| Compound | Symmetry | Case | Theory | Remark | Result |
|---|---|---|---|---|---|
| Cd2Zn2S3Se | P3m1, no. 156 | - | r²SCAN | without LO-TO splitting | ω_max(Γ) 335 cm⁻¹ |
| ordered Mg0.5Hg0.5S | R3m, no. 160 | - | r²SCAN | - | heat of formation -0.94 eV/atom |
| SrInSnH | P3m1, no. 156 | - | PET-OMat-S (machine-learned potential) | - | mean atomic volume 25.2 Å³/atom |
| CdHg2ZnSTe3 | Amm2, no. 38 | - | HSE | - | conduction-band effective mass 0.06 m_e |
| BaAuGe | P-6m2, no. 187 | - | GGA-PBEsol | - | heat of formation -0.66 eV/atom |
| ordered Ga0.25Al0.75N | R3m, no. 160 | - | GGA-PBEsol | without LO-TO splitting | ω_max(Γ) 816 cm⁻¹ |
| Rb2AuI | R-3m, no. 166 | - | GGA-PBEsol | doubtful | m_h* (harmonic average over directions) 4.944 m_e |
| CdZnSn2Bi4 | I-4, no. 82 | under 4.5 GPa | HLE17 | - | DOS near E_F (about ±0.2 eV) 0.047 states/eV per atom |
| Ti2NbZn3 | P4/mmm | - | HSE | - | calculated electronic band gap 0.00 eV |
| SrCaAsI | R3m, no. 160 | - | r²SCAN | - | cell length a 4.502 Å; lattice parameter c 23.00 Å; density 4.066 g/cm³; average nearest-neighbor distance ⟨d_NN⟩ 3.103 Å |
| RbLi2Bi | Fm-3m, no. 225 | - | GGA-PBEsol | - | mean atomic volume 25.9 Å³/atom |
| Cs3RbAg2P2 | Pm, no. 6 | - | r²SCAN | - | average distance from the Ag site to its 2 nearest neighbors 2.448 Å |
| B2Cl3I3 | Pm | - | HSE06+D3 | without LO-TO splitting | ω_max(Γ) 946 cm⁻¹ |
| CsVOBrCl3 | P1, no. 1 | - | OFR2 | - | calculated electronic band gap 1.04 eV |
| BaAgO2 | Cmmm, no. 65 | - | MACE-MPA-0 (machine-learned potential) | - | lowest ω_opt(Γ) (< 0 if imaginary) 31.74 cm⁻¹ |
| ordered HgSe0.6Te0.4 | R3m, no. 160 | - | Stillinger-Weber (force field) | - | mean atomic volume 30.3 Å³/atom |
| LuH2Se2Cl | P2_1/m, no. 11 | - | GGA-PBEsol | - | conduction-band effective mass 0.60 m_e |
| La4Ga2Al | R-3m | - | BEEF-vdW | - | mean atomic volume 29.8 Å³/atom |
| Sc2PtGa3 | P3m1, no. 156 | - | HSE | without LO-TO splitting | ω_max(Γ) 245 cm⁻¹ |
| Sc2In2C | R-3m, no. 166 | - | GGA-PBEsol | - | mean atomic volume 19.6 Å³/atom |
| Na2HOBr | P2_1/m, no. 11 | - | r²SCAN | - | total (electronic + ionic) dielectric constant 6.5 |
| Cs2SrZn2Se4 | C2/m, no. 12 | - | GGA-PBEsol | - | VRH shear modulus G 15.47 GPa; modulus of elasticity (Hill average) 38.36 GPa; isotropic Poisson ratio (VRH) 0.240; polycrystalline longitudinal elastic wave velocity v_l 3.037 km s⁻¹; transverse acoustic velocity v_T in polycrystalline form 1.776 km s⁻¹; Debye temperature (elastic) 188.5 K |
| MoN2 | P-6m2, no. 187 | biaxially strained by -1% in the (0001) plane | rVV10 | - | ΔE vs. the undeformed cell 3.883 meV atom⁻¹; half-trace of the in-plane stress tensor (compression negative) -6.203 GPa |
| PdCu4Sb | F-43m, no. 216 | under 8 GPa | r²SCAN | - | calculated electronic band gap 0.00 eV |